DFT results

P at the S position (P_S) in Ca4Ag4BAs3S12 [R3] was studied in r2SCAN, against HSE06's band edges, where its acceptor ionisation energy (EA − EV) equals 1.63 eV, its depth ΔE of the deepest defect level from the closer of Ec and Ev equals 1.63 eV, its acceptor PL peak energy equals 1.30 eV and its defect capture barrier Eb (classical) equals 0.88 eV.

P at the S position (P_S) in CuZnAlS3 [C222_1] was studied in a hydrogen-like model (on r2SCAN's band mass) (remark: a hydrogen-like estimate), where its acceptor ionisation energy (EA − EV) equals 0.19 eV and its depth ΔE of the deepest defect level from the closer of Ec and Ev equals 0.19 eV.

P at the S position (P_S) in Zn3BeS4 [P-43m] was studied in r2SCAN+rVV10, against HSE06's band edges, where its acceptor ionisation energy (EA − EV) equals 1.24 eV, its depth ΔE of the deepest defect level from the closer of Ec and Ev equals 1.24 eV, its acceptor PL peak energy equals 2.47 eV and its defect capture barrier Eb (classical) equals 4.21 eV.

Within r2SCAN+rVV10, against HSE06's band edges, Ge at the As position (Ge_As) in SbAs2I9 [P3] is found to have an acceptor ionisation energy (EA − EV) of 0.66 eV, a depth ΔE of the deepest defect level from the closer of Ec and Ev of 0.66 eV, an acceptor PL peak energy of 1.47 eV and a defect capture barrier Eb (classical) of 1.60 eV.

K at the Ba position (K_Ba) in barium selenide [P6_3/mmc] was studied in r2SCAN, against HSE06's band edges, where its acceptor ionisation energy (EA − EV) equals 0.31 eV, its depth ΔE of the deepest defect level from the closer of Ec and Ev equals 0.31 eV, its acceptor PL peak energy equals 2.26 eV and its defect capture barrier Eb (classical) equals 2.77 eV.

Within r2SCAN, against HSE06's band edges, a Li vacancy defect (v_Li) in LiMgCdGaO4 [Pc] is found to have an acceptor ionisation energy (EA − EV) of 1.61 eV and a depth ΔE of the deepest defect level from the closer of Ec and Ev of 1.61 eV.

Ge at the As position (Ge_As) in CsAlAs2Se5 [P1] was studied in r2SCAN, against HSE06's band edges, where its acceptor ionisation energy (EA − EV) equals 1.18 eV and its depth ΔE of the deepest defect level from the closer of Ec and Ev equals 1.06 eV.

Within r2SCAN+rVV10, against HSE06's band edges, In at the Sn position (In_Sn) in SnIrBr5 [P2_1] (remark: relaxed again to a volume 8% smaller than its try's) is found to have an acceptor ionisation energy (EA − EV) of 1.04 eV, a depth ΔE of the deepest defect level from the closer of Ec and Ev of 1.04 eV, an acceptor PL peak energy of 1.74 eV and a defect capture barrier Eb (classical) of 6.07 eV.

Within r2SCAN, against HSE06's band edges, Al at the Ti position (Al_Ti) in Pb3LaRhTi3O12 [R3] is found to have an acceptor ionisation energy (EA − EV) of 0.35 eV, a depth ΔE of the deepest defect level from the closer of Ec and Ev of 0.35 eV and a defect capture barrier Eb (classical) of 2.53 eV.

Li at the Mg position (Li_Mg) in chalcopyrite magnesium germanium phosphide was studied in r2SCAN, against HSE06's band edges, where its acceptor ionisation energy (EA − EV) equals 0.24 eV, its depth ΔE of the deepest defect level from the closer of Ec and Ev equals 0.24 eV, its acceptor PL peak energy equals 1.67 eV and its defect capture barrier Eb (classical) equals 3.35 eV.

Within r2SCAN, against HSE06's band edges, Be on Al's site in Na4Ag4GaAl7O16 [P1] is found to have an acceptor ionisation energy (EA − EV) of 1.54 eV and a depth ΔE of the deepest defect level from the closer of Ec and Ev of 1.54 eV.

H in an interstitial position (H_i) in K2Ba10Sb(BO3)6I [I4/mcm] was studied in a hydrogen-like model (on r2SCAN's band mass) (remark: a hydrogen-like estimate), where its acceptor ionisation energy (EA − EV) equals 0.06 eV and its depth ΔE of the deepest defect level from the closer of Ec and Ev equals 0.06 eV.